## hydroxylated anatase TiO2(001), with 4.7 terminal OH per nm², Ti atom (in C12H30N3Ti; bonded to 3 N, and to O of the surface) of the adsorbed product of the step O-H* + Ti(NEt2)4 → O-Ti(NEt2)3* + HNEt2, coverage 0.78 per nm²
r2SCAN on r2SCAN+rVV10 geometries results
remark: the real surface's full reconstruction is left out; the product may have lower forms
net Bader charge of the titanium atom in the ground state: 2.03 e
q_Bader(Ti) with the core hole (hole charge included): 1.77 e
Bader electron gain ΔN of the adsorbate in response to core ionization (overestimates the transferred charge): 0.18